First-principles data

Crystal  Space group  System  Method  Remark  Result
amorphous In-Ga-Zn oxide (In:Ga:Zn = 1:1:2)  -  In atom (with a share of the trapped electrons; neighbours O at 2.14, 2.15 and 2.26 Å; nearest metal Zn at 2.53 Å; 2.33 Å from the defect) at an O vacancy holding one H (charge -1; as H on metal; the missing O was bonded to 1 In, 1 Ga and 2 Zn; nearest metals Zn at 2.1 Å, In at 2.3 Å, Zn at 2.3 Å, Ga at 2.5 Å and Ga at 3.4 Å)  HSE06 ΔSCF on r2SCAN geometries  not checked against measurements; a learned potential made the glass; metals trap two of the electrons, and in HSE06 such forms are almost never as stable as charge +1; includes a lasting rearrangement of the glass; without the cell's charged background, about 0.2 eV higher per unit of positive charge  core-level In 3d binding-energy shift (relative to its element's mean in the defect-free film) -0.14 eV
Si₀.₅Ge₀.₅(100)-(2×1), with one H on each dimer atom, after adsorbing 1.6 HCl per nm²  -  reaction HCl(g) → HCl(surface, split or whole), 1.23 nm² supercell  HSE06//r2SCAN+rVV10  r2SCAN+rVV10 missed its lab check on metals; a rebuilt layer, which a real surface needn't reach; one random arrangement of the alloy  mean reaction energy (from zero up to this coverage) -0.68 eV; mean reaction energy (from 0.8 per nm² up to this coverage) -0.66 eV
cubic diamond (C)  -  zinc at a substitutional site (ZnC)  DFT-HSE06  the host's gap may be too narrow  transition level above valence band (+1/0) 1.01 eV; transition level below conduction band (+1/0) 4.29 eV; transition level above valence band (0/-1) 1.92 eV; transition level below conduction band (0/-1) 3.37 eV; transition level above valence band (-1/-2) 3.02 eV; transition level below conduction band (-1/-2) 2.28 eV
the reaction Rh(EtCp)(cod)(g) + 81/2 H2O2(g) → Rh(s) + 15 CO2(g) + 51 H2O(g)  -  cod: 1,5-cyclooctadiene  ωB97M-V with measured sublimation enthalpies  this method missed its lab check  reaction enthalpy at 298 K -132.02 eV
gadolinium-doped Hf₀.₅Zr₀.₅O₂ in the polar Pca2_1 phase, Gd on 6.25% of cation sites with compensating V_O on 1.56% of O sites  -  biaxially strained (-3%) (001) film, one Hf₁₅Zr₁₅Gd₂O₆₃ special quasi-random supercell, monodomain state, direction 1 the long axis and direction 3 the polar axis, with P measured from fluorite  DFT (LDA)  not checked against measurements; functionals disagree widely  piezoelectric constant d33,f of a clamped film (along its normal) -2.45 pm/V
gas-phase dissociative ionization e⁻ + acnac → CH3C(O)CHC(CH3)NCH2 + H⁺ + 2 e⁻  -  parent molecule: the neutral radical of the 4-methylamino-3-penten-2-onato ligand  ωB97M-V//ωB97X-D3(BJ)  not checked against measurements  thermochemical threshold energy at 0 K 15.38 eV
hydroxylated wurtzite ZnO(0001) with 5.6 bridging OH per nm², after adsorbing 1.8 HF per nm²  -  1.08 nm² supercell  r2SCAN+rVV10  a rebuilt layer, which a real surface needn't reach; the polar slab has an unscreened field  highest occupied level of the slab's upper half (relative to vacuum) -5.42 eV; lowest unoccupied level of the slab's upper half (relative to vacuum) -3.78 eV
α-Al₂O₃  R-3c  Cuᵢ diffusion, path: the lowest for long-range travel, charge +2  DFT-r2SCAN  the supercell may bias an open shell's anisotropy; not checked against measurements  slope of the migration barrier with tensile biaxial strain in the (001) plane -39 meV/%; slope of the migration barrier with tensile strain under uniaxial stress along [100] (minimum over orientations) -49 meV/%; slope of the migration barrier with tensile strain under uniaxial stress along [100] (maximum over orientations) 5 meV/%
bilayer of WSSe (S-W-Se from the bottom) in AbA AbA stacking  -  registry given bottom first, anions in caps  DFT (LDA)  not checked against measurements  energy relative to AbA BcB stacking 70.86 meV per unit cell; interlayer spacing between the facing atomic planes 3.731 Å; electrostatic potential step (vacuum above minus below) 1341.0 mV
the gas-phase dissociation Ga(dmae) → Ga + dmae  -  dmae: 2-dimethylaminoethoxo  CCSD(T)//ωB97X-D3(BJ)  not checked against measurements  bond dissociation energy at 0 K 4.56 eV
aqueous [GeF(OH)5]²⁻  -  octahedral, singlet  B3LYP-D4/C-PCM with no outer waters  -  highest harmonic wavenumber 3812 cm-1
(101) surface of α-cristobalite SiO₂ with a single-silanol density of 4.9 nm⁻²  -  C atom (in C2H5Cl3Mo; bonded to 2 H, C and Mo) of the adsorbed product of the step O-MoCl4* + BEt3 → O-MoEtCl3* + BEt2Cl (earlier: MoCl5 binds at O-H and loses Cl as HCl), adsorbate coverage of 0.61 per nm²  PBEsol ΔSCF on r2SCAN+rVV10 geometries  not checked against measurements; the product may have lower forms  core-level C 1s binding-energy shift (relative to C bonded to 3 H and C in gaseous BEt3) -0.46 eV